* polar orthorhombic (Pca21) HfO2 with Sc on 6.25% of the cation sites and compensating vacancies on 1.56% of the O sites, clamped to the polar phase's (001) plane at +3% biaxial strain, in its own lowest orientation, one quasi-random Hf30Sc2O63 cell: HSE06 on r2SCAN+rVV10 geometries (remark: not checked against measurements) highest occupied level relative to that of the polar Pca2_1 film, aligned at the anions -0.01 eV, conduction-band offset relative to the polar Pca21 film (anion-aligned) 0.04 eV